First-principles data

HISS gives the (010) Cs2AgCuO4 surface (space group #38) (7.8 Å slab) a theoretical smallest direct gap of 3.579 eV.
HSE06+D3 predicts that ZrP2O6F2 (space group #164) has a theoretical smallest direct gap of 6.095 eV.
PBEsol+D3(BJ) predicts that the (101) surface of SnGe4 (space group I41/a) (9.9 Å film, hydrogen-capped) has a theoretical smallest direct gap of 1.169 eV.
HSE gives the (010) LuYO4 surface (space group #8) (7.3 Å slab) a theoretical smallest direct gap of 3.906 eV.